DFT results

At the r2SCAN molecular dynamics level, the recoil ejection of TiH from the surface of initially clean TiN(100) with 11.2 H atoms added per nm² (8.857 eV recoil of TiH as a whole along the outward surface normal, with 4 Ti-N and 1 Ti-H bonds to the surface and Ti 2.67 Å below the highest atom, 0.71 nm² cell, 0 K, single trajectory) shows a backward pull on the TiH unit 8.8 fs into the trajectory of 3.08 eV/Å, a backward pull on the TiH unit 19.24 fs into the trajectory of 3.58 eV/Å, a backward pull on the TiH unit 29.63 fs into the trajectory of 3.63 eV/Å, a backward pull on the TiH unit 43.13 fs into the trajectory of 2.58 eV/Å, a backward pull on the TiH unit 59.63 fs into the trajectory of 1.58 eV/Å and a backward pull on the TiH unit 80.63 fs into the trajectory of 1.03 eV/Å.